1. bare NiAl(110), Se atom (bonded to 2 H, and to Ni of the surface) of intact adsorbed H2Se, coverage 1.08 per nm²: PBEsol ΔSCF on r²SCAN+rVV10 geometries (remark: its lab check passed, but had no case like this; its calibration, in a metal, may not carry over; at best metastable, as a reacted form is lower) core-level Se 3d5/2 binding energy (from the Fermi level, calibrated to one measured line) 55.92 eV
2. H2S adsorbed on fluorinated hexagonal La2O3(0001), with 15.0 F per nm², coverage 0.83 per nm², intact: r²SCAN+rVV10 (remark: one of several forms of this termination; the surface is metastable, as it has a lower form) deformation energy of the surface 0.04 eV, deformation energy of the adsorbate 0.00 eV, interaction energy of the deformed adsorbate and surface -0.56 eV, nonlocal dispersion term of the adsorption energy -0.12 eV, zero-point energy change on adsorption 0.06 eV, highest harmonic wavenumber of the adsorbate 2699 cm-1
3. gaseous MoMe2, name: dimethylmolybdenum: B2GP-PLYP-D3(BJ)//ωB97X-D3(BJ) (remark: not checked against measurements) vertical ionization energy 7.46 eV, adiabatic ionization energy 7.38 eV, vertical electron affinity 0.28 eV
4. gaseous NbO(NH2), name: amidooxoniobium: B2GP-PLYP-D3(BJ)//ωB97X-D3(BJ) (remark: not checked against measurements; a ground state's spin is unsure) adiabatic electron affinity 0.90 eV, anion vertical detachment energy 1.06 eV
5. O-site vacancy in 2:1 In:Zn amorphous oxide (cation atomic ratio), sample-averaged value: r²SCAN + transition-state theory (remark: a learned potential made the glass; not checked against measurements) activation energy of the defect's diffusivity (charge +2, 100 to 400 °C) 1.09 eV
6. HfAl2O5 glass, reaction Al-O + H2O → Al-OH + H-O of one molecule with one Al-O bond, at one 1.71 Å bond chosen for a low-energy saddle point, where the Al under attack has 4 O neighbours and the leaving O has 2 Al and 1 Hf, its other bonds lying at 123° and 128° to this one: r²SCAN on r²SCAN+rVV10 geometries (remark: barely checked against measurements; a learned potential made the glass; other bonds change too; probably about 0.2 eV too low, to judge by coupled cluster on molecules; the search is unsure in glasses with a metal; the attacked bond doesn't fully break) transition-state energy (relative to the free gas and the empty glass) 0.32 eV, activation barrier (from the molecule's lowest state beside the bond) 0.52 eV
7. ligand-dissociation step Ru(cyclo[C(CHCH3)CHCHCHCH])* ⟶ Ru* + cyclo[C(CHCH3)CHCHCHCH]* at the Ru(10-11) surface: rev-vdW-DF2 Ru-C distance in the transition state (breaking bond) 2.32 Å, magnitude of the transition state's imaginary frequency (rigid slab) 154 cm-1, net Bader charge on the adsorbate in the transition state -0.60 e, zero-point correction to the forward barrier -0.03 eV
8. gas-phase reaction HfCl3(NEtMe) → HfCl3 + NEtMe: a collision-limit estimate on r²SCAN-D4//PBE0-D3(BJ) (remark: not checked against measurements) log10 of an upper bound on the high-pressure rate constant in s⁻¹ (200 °C) -22.8, log10 of an upper bound on the high-pressure rate constant in s⁻¹ (300 °C) -15.5, log10 of an upper bound on the high-pressure rate constant in s⁻¹ (400 °C) -10.4
9. reaction RuCl2(CO)3* + AlCl3* → RuCl(CO)3* + AlCl4* on the Al-terminated RuAl(100) surface: rev-vdW-DF2 (remark: this method puts whole depositions too far uphill) reaction energy (each species adsorbed separately) -0.81 eV
10. α-Al2O3(0001) (hydroxylated, bridging OH: 15.3 nm⁻²), band of the bend of CH bonded to two C and Hf (mixed with the C-C stretch of CH bonded to two C and Hf; the highest in wavenumber of 8 such; one mode per cell) at the reacting site after the step O-H* + Hf(MeCp)2Me(OMe) → O-Hf(MeCp)2(OMe)* + CH4, 1.4 nm² per periodic cell: rev-vdW-DF2 (remark: such values missed their lab check in r2SCAN+rVV10; the product may have lower forms) harmonic wavenumber 1407 cm-1
11. hydroxylated (-111) surface of monoclinic ZrO2 with 4.5 bridging OH groups per nm², C atom (in C12H33HfN4; bonded to 3 H and N; one of 4 alike) of reacted Hf(NEtMe)4 (turned into C12H33HfN4 (with H from the slab, on O and Zr)), adsorbed at an areal density of 0.75/nm²: HSE06 ΔSCF on r²SCAN+rVV10 geometries (remark: not checked against measurements; other products may be lower) core-level C 1s binding-energy shift (relative to C bonded to 3 H and N in gaseous Hf(NEtMe)4) -0.54 eV
12. gas-phase ion-pair formation e⁻ + ZnMe(SiH3) → Zn(SiH3)⁺ + CH3⁻ + e⁻: PBE0-D3(BJ)//ωB97X-D3(BJ) (remark: not checked against measurements) thermochemical threshold energy at 0 K 9.88 eV
13. gas-phase reaction RuF3 + SiH4 → RuHF2 + SiH3F: ωB97M-V//PBE0-D3(BJ) (remark: not checked against measurements; the reactants first form a complex; oxidative addition wasn't searched) activation enthalpy at 298 K (one step, from separated reactants) -35.4 kJ/mol, Gibbs energy of activation at 298 K and 1 bar (one step, from separated reactants) 6 kJ/mol, Gibbs energy of activation at 500 K and 1 bar (one step, from separated reactants) 35 kJ/mol, Gibbs energy of activation at 700 K and 1 bar (one step, from separated reactants) 64 kJ/mol
14. clean Si(001)-2×1, reaction AsH3(g) → AsH2* + H* (dissociative adsorption; AsH2 goes to the Si atom and H to the Sn atom) at the two atoms of one dimer (bare Si and bare Sn), 2.36 nm² cell: transition-state theory on rev-vdW-DF2//r²SCAN+rVV10 (remark: r2SCAN+rVV10 missed its lab check on barriers; a lower path may exist) log10 of the rate of crossing the barrier in s⁻¹ (from the gas at 1 Torr, per free site, 400 °C) 2.3, log10 of the rate of crossing the barrier in s⁻¹ (from the gas at 1 Torr, per free site, 600 °C) 2.3, log10 of the rate of crossing the barrier in s⁻¹ (from the gas at 1 Torr, per free site, 800 °C) 2.4, log10 of the rate of crossing the barrier in s⁻¹ (from the gas at 1 Torr, per free site, 1000 °C) 2.5, log10 of the rate constant of crossing the barrier in s⁻¹ (from the adsorbed state, 400 °C) 6.3, log10 of the rate constant of crossing the barrier in s⁻¹ (from the adsorbed state, 600 °C) 7.8
15. amorphous Ga-Zn oxide (Ga:Zn = 1:2), Zn atom (bonded to 3 O and 1 H; to 4 O without the defect; 1.56 Å from the defect) at an O vacancy holding one H (charge -1; as H on metal; the missing O was bonded to 2 Ga and 1 Zn; nearest metals Zn at 1.6 Å, Ga at 1.8 Å, Zn at 3.0 Å, Ga at 3.2 Å and Zn at 3.3 Å): r2SCAN meta-GGA (remark: not checked against measurements; a learned potential made the glass; metals trap two of the electrons, and in HSE06 such forms are almost never as stable as charge +1; without the cell's charged background, about 0.2 eV higher per unit of positive charge; with the core hole its sign may differ) initial-state Zn 1s binding-energy shift (relative to its element's mean in the defect-free film) 0.96 eV, initial-state Zn 1s binding-energy shift (relative to the same atom without the defect) 0.26 eV
16. tetragonal WSi2 (No. 139), boron hopping between interstitial positions, highest-lying saddle-point configuration for boron migration in the [001] direction, with 4 Si and 2 W beside the migrating atom: r2SCAN meta-GGA shortest B-Si distance 1.95 Å, shortest B-W distance 2.06 Å, distance of B from the nearest ideal Si site 1.67 Å, length of B's hop 1.92 Å
17. the gas-phase reaction InBr3(NHMe2) → InBr3 + HNMe2: CCSD(T)//PBE0-D3(BJ) bond dissociation enthalpy at 298 K 142.8 kJ/mol
18. gas-phase reaction Be(OtBu)2 → Be(OtBu) + OtBu: a collision-limit estimate on CCSD(T)//PBE0-D3(BJ) (remark: not checked against measurements) log10 of an upper bound on the high-pressure rate constant in s⁻¹ (200 °C) -39.3, log10 of an upper bound on the high-pressure rate constant in s⁻¹ (300 °C) -29.1, log10 of an upper bound on the high-pressure rate constant in s⁻¹ (400 °C) -22.0
19. otherwise bare Ge0.875Sn0.125(001)-2×1 surface, biaxially strained by −1.9% to match the in-plane lattice of Ge, reaction Cl* + H* → HCl(g) (recombinative desorption) at the two atoms of one dimer (Ge-Cl and Ge-H), in-plane supercell area 2.56 nm²: r²SCAN+rVV10 (remark: one random arrangement of the alloy) Cl-H distance at the transition state (a bond that the reaction forms) 1.44 Å, Ge-H distance at the transition state (a bond that the reaction breaks) 2.03 Å, Ge-Cl distance at the transition state (a bond that the reaction breaks) 2.60 Å, lower bound on the transition state's imaginary frequency 170 cm-1
20. amorphous HfO2 with 6.7 OH per nm², MoCl5 adsorbed on a full inhibitor layer of acetylacetone (enol) (bound by Hacac + OH* → C5H7O2* + H2O; 3.3 per nm²), less one molecule per cell,, 1.19 nm² cell: transition-state theory on HSE06-D3(BJ)//r²SCAN+rVV10 (remark: not checked against measurements; its electronic state is in doubt; one patch of a glass that a learned potential made; with estimated vibrations) Arrhenius activation energy of molecular desorption (400 °C) 0.60 eV, log10 of the rate constant of molecular desorption in s⁻¹ (250 °C) 10.7, log10 of the rate constant of molecular desorption in s⁻¹ (400 °C) 12.0, log10 of the rate constant of molecular desorption in s⁻¹ (550 °C) 12.8
21. Ir(CH3C(CH2)CH3)(CO)3(ad) → Ir(CO)3(ad) + CH3C(CH2)CH3(ad) on IrAl(110) (Al/Ir termination): harmonic transition-state theory on optB88-vdW//rev-vdW-DF2 (remark: the same calculation in rev-vdW-DF2 missed its lab check on barriers; no saddle, and the path may rise further) log10 of the forward rate constant in s⁻¹ (200 °C) 11.8, log10 of the forward rate constant in s⁻¹ (300 °C) 12.1, log10 of the forward rate constant in s⁻¹ (400 °C) 12.2, log10 of the backward rate constant in s⁻¹ (300 °C, per site at unit coverages) 8.3
22. non-crystalline Ga-Zn oxide of metal composition Ga:Zn = 1:5, O atom (bonded to 1 Ga and 3 Zn; 2.51 Å from the defect) at interstitial H (charge +1; as a hydroxyl; nearest metals Zn at 2.3 Å, Zn at 2.4 Å, Zn at 2.5 Å, Zn at 2.7 Å and Zn at 2.7 Å): HSE06 on r²SCAN geometries (remark: such values missed their lab check; a learned potential made the glass; includes a lasting rearrangement of the glass) quadrupole coupling C_Q of ¹⁷O -2.54 MHz
23. the gas-phase dissociative electron attachment e⁻ + CF3SF5 → SF4CF3 + F⁻, parent molecule: trifluoromethylsulfur pentafluoride: PBE0-D3(BJ)//ωB97X-D3(BJ) (remark: not checked against measurements) thermochemical threshold energy at 0 K 0.92 eV
24. the gas-phase reaction TaCl4(StBu) → TaCl4 + StBu: a collision-limit estimate on CCSD(T)//PBE0-D3(BJ) (remark: not checked against measurements) log10 of an upper bound on the high-pressure rate constant in s⁻¹ (200 °C) -9.4, log10 of an upper bound on the high-pressure rate constant in s⁻¹ (300 °C) -4.4, log10 of an upper bound on the high-pressure rate constant in s⁻¹ (400 °C) -0.8
25. BuPO3H2 adsorbed on bare TiN(100), non-dissociative adsorption, θ = 0.56 nm⁻²: r²SCAN+rVV10 (remark: at best metastable, as a reacted form is lower in r2SCAN+rVV10) deformation energy of the surface 0.99 eV, deformation energy of the adsorbate 4.36 eV, interaction energy of the deformed adsorbate and surface -7.14 eV, nonlocal dispersion term of the adsorption energy -0.57 eV
26. Si(110) with adsorbed H covering the rest of the surface, band of the Si-Cl stretch of Cl bonded to Si (mixed with the motion of the slab's own bonds; one mode per cell) at the reacting site after the step SiH3Cl(g) → SiH3* + Cl* (at two bonded surface atoms (bare Si and bare Si)), 1.3 nm² per periodic cell: GGA-PBEsol (remark: not checked against measurements; the product may have lower forms; rough, from few k-points) infrared intensity (per cell, summed over both in-plane directions) 12 km/mol
27. zinc-blende BP, lanthanum on the boron site, neutral, La relaxed off-center, defect concentration 1 × 10²⁰ cm⁻³: HSE06 (partly with r²SCAN force constants) + T-matrix and Boltzmann transport (remark: the same calculation in r2SCAN missed its lab check; from a small supercell, whose images affect the defect strongly; rough, as an atom is too loosely held to be harmonic; the force constants are rough) lattice thermal conductivity at 300 K (with only the defect's mass change) 142 W/(m K), lattice thermal conductivity at 300 K (with only the defect's force-constant change) 133 W/(m K)
28. the gas-phase ion-pair formation e⁻ + n-C3F7OCH3 → CH3OCFCF2CF3⁺ + F⁻ + e⁻, parent molecule: heptafluoropropyl methyl ether: ωB97M-V//ωB97X-D3(BJ) (remark: not checked against measurements) thermochemical threshold energy at 0 K 9.21 eV
29. amorphous 3:1:2 indium-gallium-zinc oxide, Zn atom (neighbours O at 1.92, 1.92 and 2.00 Å; nearest metal Ga at 2.88 Å; 2.09 Å from the defect) at an O vacancy (charge +1; the missing O was bonded to 1 In and 2 Zn; nearest metals In at 2.0 Å, Zn at 2.1 Å, Zn at 2.2 Å, In at 3.3 Å and Ga at 3.5 Å): LAK on r²SCAN geometries (remark: a learned potential made the glass; this form is never the stable one in HSE06) net s spin on the atom (in its PAW sphere) 0.013 electrons, net p spin on the atom (in its PAW sphere) 0.023 electrons, net d spin on the atom (in its PAW sphere) 0.011 electrons
30. isolated Rb⁰–Tl⁰ atom pair, ΔE = E_pair − ΣE_atom, lowest electronic state identified: scalar-relativistic LDA (remark: not checked against measurements; lacks spin-orbit coupling, which matters here) interaction energy (3 Å apart) -0.493 eV
31. amorphous SiO2 with 4.1 OH per nm², reaction acetone → C3H6O* (in which the surface's O-Si bond parts), 1.45 nm² cell: optB88-vdW//r²SCAN+rVV10 (remark: not checked against measurements; one patch of a glass that a learned potential made; the slab has a lower form) reaction energy (from the separated reactants to the adsorbed products) -1.26 eV
32. isolated He⁰–Bi⁰ atom pair, lowest-energy state found, zero impact parameter, as a function of c.m. collision energy: scalar-relativistic MP2 (remark: not checked against measurements; lacks spin-orbit coupling, which matters here) distance of closest approach (at 1 eV) 2.162 Å, distance of closest approach (at 3 eV) 1.703 Å, distance of closest approach (at 10 eV) 1.275 Å, distance of closest approach (at 30 eV) 0.997 Å, distance of closest approach (at 100 eV) 0.720 Å